Calculated properties

Compound  Space group  Method  Calculated minimum direct energy gap [eV]
WSb₃C₈N₈H₂₀F₂₄  P1  HSE06  2.22
ordered ZnSe₀.₅S₀.₅  P4̄m2  PBEsol  1.55